Computed values

With PET-MAD, we obtain for orthorhombic FeB (001) (Pccn, No. 56) an adsorption energy of whole H2 by a learned potential, which relaxed the structures of -0.66 eV. Calculations on rhombohedral Y26Ni4Co9PdSi13I25 (0001) (R3, No. 146) with PET-MAD yield an adsorption energy of whole H2 by a learned potential, which relaxed the structures of -0.27 eV. Calculations on orthorhombic Ni6Ge3Sb (010) (Pmc21, No. 26) with PET-MAD yield an adsorption energy of whole H2 by a learned potential, which relaxed the structures of -0.18 eV. Calculations on orthorhombic CoGa2 (311) (Fddd, No. 70) with PET-MAD yield an adsorption energy of whole H2 by a learned potential, which relaxed the structures of -0.34 eV. Calculations on orthorhombic BaAcSiO3N (101) (Pnma, No. 62) with PET-MAD yield an adsorption energy of whole H2 by a learned potential, which relaxed the structures of -0.30 eV. With PET-MAD, we obtain for orthorhombic Sc5As4Se (010) (Immm, No. 71) an adsorption energy of whole H2 by a learned potential, which relaxed the structures of -0.21 eV. Calculations on the (001) surface of Nb24As17S10 (Cm) with PET-MAD yield an adsorption energy of whole H2 by a learned potential, which relaxed the structures of -0.70 eV. With PET-MAD, we obtain for monoclinic Mn2Pt2Cu3 (31-1) (C2/m, No. 12) an adsorption energy of whole H2 by a learned potential, which relaxed the structures of -0.82 eV. Calculations on the (0001) surface of Ti2CSb (R-3m) with PET-MAD yield an adsorption energy of whole H2 by a learned potential, which relaxed the structures of -0.32 eV. With PET-MAD, we obtain for the (01-11) surface of Ni9CdInSnN3 (P3m1) an adsorption energy of whole H2 by a learned potential, which relaxed the structures of -0.52 eV. With PET-MAD, we obtain for triclinic MgNiPt4Zn4 (001) (P-1, No. 2) an adsorption energy of whole H2 by a learned potential, which relaxed the structures of -0.08 eV. With PET-MAD, we obtain for hexagonal V4P3S (10-10) (P63/mmc, No. 194) an adsorption energy of whole H2 by a learned potential, which relaxed the structures of -0.19 eV.